1. BaSb [P-6m2, no. 187]: PBEsol formation energy from the elements -1.0 eV/atom